Computed values

film of ZnSiN2(010) on t-HfO2(001) by r2SCAN+rVV10 with HSE06 band edges → valence band offset of the film with respect to the substrate 1.57 eV, conduction band offset of the film with respect to the substrate 0.148 eV
KAs(001)/Rb2PtCl6(110) by r2SCAN+rVV10 → ideal work of separation (W_sep) 0.867 J/m^2, d_min (film–substrate) 2.89 angstrom, potential step due to the interface dipole -3.40 eV
hexagonal Co(0001)/AgYTe2(101) by r2SCAN+rVV10 (remark: this method failed a lab check: work of separation) → ideal work of separation (W_sep) 1.69 J/m^2
CrB(010)/InGaP2(100) [zincblende (110)] by r2SCAN+rVV10 (remark: this method failed a lab check: work of separation) → ideal work of separation (W_sep) 2.88 J/m^2
film of t-HfO2(001) on monoclinic BiVO4(010) by r2SCAN+rVV10 with HSE06 band edges → valence band offset of the film with respect to the substrate -0.993 eV, conduction band offset of the film with respect to the substrate 2.17 eV
Mo3B2(100)/TiSb2(110) by r2SCAN+rVV10 → ideal work of separation (W_sep) 3.41 J/m^2, d_min (film–substrate) 2.26 angstrom, ΔΦ (film relative to the substrate) -1.02 eV
La0.5Y0.5InO3/PbZrO3 on BiScO3(001) by a dielectric-dependent hybrid + spin-orbit coupling → valence band offset of the first layer with respect to the second layer -0.629 eV, calculated band gap E_g of the first layer 4.82 eV, calculated band gap E_g of the second layer 3.34 eV
Pm-3m Ti3AlN(100) on I41/amd Mo2N(001) by r2SCAN+rVV10 → ideal work of separation (W_sep) 4.83 J/m^2, d_min (film–substrate) 2.01 angstrom, ΔΦ (film relative to the substrate) 0.128 eV
AlPb gate electrode on a-SiO2 by r2SCAN with HSE06 band edges (remark: a learned potential made the glass; doubtful) → Schottky barrier to the valence band 5.40 eV
Fe5SiB2 (space group I4/mcm) by r2SCAN → formation enthalpy -0.27 eV atom⁻¹
R-3m Bi2Se3(0001) on C2/m AlNbO4(001) by r2SCAN+rVV10 with HSE06 band edges → valence band offset of the film with respect to the substrate 2.46 eV, conduction band offset of the film with respect to the substrate -2.43 eV
HfNCl/In2Se3-tet van der Waals heterostructure by HSE06 with r2SCAN's spin-orbit shift → calculated band gap E_g of the bottom layer 1.50 eV, calculated band gap E_g of the top layer 3.37 eV
TiSi2 on Ga2AsP(001) by r2SCAN → specific interfacial energy 1.10 J/m^2
Ag2BaSnS4(010)/Ag3PSe4(010) by r2SCAN+rVV10 → ideal work of separation (W_sep) 0.364 J/m^2, d_min (film–substrate) 2.62 angstrom, potential step due to the interface dipole 0.0717 eV
P4/mmm FePt(001) on Pm-3m ScF3(100) by r2SCAN+rVV10 → d_min (film–substrate) 1.98 angstrom, potential step due to the interface dipole -0.940 eV
BaTe3 (space group P-421m) by r2SCAN+rVV10 → volume per atom 35.0 Å3/atom
I41/amd Sn(100) on P63/mmc C(0001) by r2SCAN+rVV10 → ideal work of separation (W_sep) 0.375 J/m^2, d_min (film–substrate) 3.66 angstrom, ΔΦ (film relative to the substrate) -0.167 eV
rock salt-structured TaN(110) with a CuZn(110) overlayer by r2SCAN+rVV10 → interfacial distance 2.01 angstrom
F-43m GaSb(110) on I-43d Th3P4(110) by r2SCAN+rVV10 with HSE06 band edges → valence band offset of the film with respect to the substrate 0.728 eV, conduction band offset of the film with respect to the substrate 0.796 eV
Ga0.8125In0.1875As–In0.1875Al0.3125Ga0.5As heterointerface, strained to Ga0.8125In0.1875As (110) by HSE06 + spin-orbit coupling → conduction band offset of the second layer with respect to the first layer 0.338 eV, valence band offset of the first layer with respect to the second layer 0.175 eV, calculated band gap E_g of the first layer 0.980 eV, calculated band gap E_g of the second layer 1.49 eV
Pb3O4(110)/Si(111) by r2SCAN+rVV10 → d_min (film–substrate) 1.62 angstrom
Nb5B6(010)/body-centered cubic W(110) by r2SCAN+rVV10 → ideal work of separation (W_sep) 4.99 J/m^2, d_min (film–substrate) 2.64 angstrom, ΔΦ (film relative to the substrate) -1.05 eV
film of MgSe(100) on FeS2(100) by r2SCAN+rVV10 with HSE06 band edges → valence band offset of the film with respect to the substrate 0.173 eV, conduction band offset of the film with respect to the substrate 0.471 eV
BaZrO3(100)/Sr3Ti2O7(001) by r2SCAN+rVV10 → ideal work of separation (W_sep) 1.28 J/m^2, d_min (film–substrate) 2.23 angstrom, potential step due to the interface dipole 1.73 eV
Mo(110)/BaSnO3(100) Schottky contact by r2SCAN+rVV10 with HSE06 band edges (remark: this method failed a lab check: a barrier's change between two metals on one substrate) → Schottky barrier to the conduction band -0.563 eV, Schottky barrier to the valence band 3.15 eV
Ir(111) on Sr-ended SrHfO3(101) (orthorhombic perovskite structure) by r2SCAN+rVV10 with HSE06 band edges → Schottky barrier to the conduction band 3.34 eV
C2/m As2Te3(100) on Cmcm Ta3N5(001) by r2SCAN+rVV10 → ideal work of separation (W_sep) 0.562 J/m^2, d_min (film–substrate) 3.08 angstrom, potential step due to the interface dipole -0.187 eV
MnAs(10-10)/Ni3S2(10-11) by r2SCAN+rVV10 → ideal work of separation (W_sep) 1.02 J/m^2, d_min (film–substrate) 2.31 angstrom, ΔΦ (film relative to the substrate) 0.198 eV
film of Sb2S3(100) on hexagonal Si3N4(10-10) by r2SCAN+rVV10 with HSE06 band edges → valence band offset of the film with respect to the substrate 0.357 eV, conduction band offset of the film with respect to the substrate -3.65 eV
Ag2F(10-10)/ZnGa2Te4(100) by r2SCAN+rVV10 (remark: this method failed a lab check: work of separation) → ideal work of separation (W_sep) 0.493 J/m^2
film of La2TiO5(001) on tetragonal BaTiO3(110) by r2SCAN+rVV10 with HSE06 band edges → valence band offset of the film with respect to the substrate -0.703 eV, conduction band offset of the film with respect to the substrate 1.11 eV
Au(111)/Ba5Nb4O15(0001) by r2SCAN+rVV10 → d_min (film–substrate) 3.06 angstrom, potential step due to the interface dipole 1.66 eV